Computed values

formula & case & functional & remark & result \\
\hline
In-Zn-O in the amorphous phase (In:Zn at. ratio 2:1) & Zn atom (bonded to 4 O; to 5 O without the defect; 2.64 Å from the defect) at interstitial H (charge -1; as H on metal; nearest metals In at 1.8 Å, In at 1.9 Å, Zn at 2.6 Å, In at 3.2 Å and Zn at 3.5 Å) & HSE06 on r2SCAN geometries & such values missed their lab check; a learned potential made the glass; usually not the lowest form at this charge & quadrupole coupling C_Q of ⁶⁷Zn 22.5 MHz \\
Ga-Zn-O in the amorphous phase (Ga:Zn at. ratio 2:1) & Zn atom (bonded to 4 O; to 5 O without the defect; 3.87 Å from the defect) at interstitial H (charge -1; as a hydroxyl; nearest metals Ga at 2.2 Å, Ga at 2.2 Å, Zn at 2.4 Å, Ga at 2.9 Å and Ga at 3.1 Å) & r²SCAN & such values missed their lab check; a learned potential made the glass; metals trap two of the electrons & quadrupole coupling C_Q of ⁶⁷Zn 17.1 MHz; field-gradient asymmetry η 0.26 \\
amorphous In-Ga-Zn oxide (In:Ga:Zn = 2:1:3) & Zn atom (bonded to 5 O at 1.91 to 2.39 Å), defect-free, quenched sample 7 & r²SCAN & such values missed their lab check; a learned potential made the glass & quadrupole coupling C_Q of ⁶⁷Zn -19.6 MHz; field-gradient asymmetry η 0.70 \\
Ga-Zn-O in the amorphous phase (Ga:Zn at. ratio 1:2) & Zn atom (bonded to 4 O at 1.90 to 2.17 Å), quenched sample no. 5, free of defects & HSE06 on r2SCAN geometries & such values missed their lab check; a learned potential made the glass & quadrupole coupling C_Q of ⁶⁷Zn -29.4 MHz \\
In-Zn-O in the amorphous phase (In:Zn at. ratio 1:2) & Zn atom (neighbours O at 1.92, 1.98 and 2.00 Å; H at 1.60 Å; nearest metal Zn at 2.69 Å; 1.6 Å from the defect) at an O vacancy holding one H (charge -1; as H on metal; the missing O was bonded to 1 In and 3 Zn; nearest metals Zn at 1.9 Å, Zn at 2.1 Å, In at 2.3 Å, Zn at 2.4 Å and Zn at 2.8 Å) & HSE06 on r2SCAN geometries & such values missed their lab check; a learned potential made the glass; it may ionize in a larger cell; metals trap two of the electrons, and in HSE06 such forms are almost never as stable as charge +1 & quadrupole coupling C_Q of ⁶⁷Zn 18.0 MHz; field-gradient asymmetry η 0.66 \\
In-Zn-O in the amorphous phase (In:Zn at. ratio 1:3) & Zn atom (bonded to 4 O; 3.71 Å from the defect) at an O vacancy (charge +2; the missing O was bonded to 1 In and 3 Zn; nearest metals Zn at 2.4 Å, In at 2.4 Å, Zn at 2.5 Å, Zn at 2.7 Å and Zn at 2.9 Å) & LAK on r2SCAN geometries & such values missed their lab check; a learned potential made the glass & quadrupole coupling C_Q of ⁶⁷Zn 17.0 MHz \\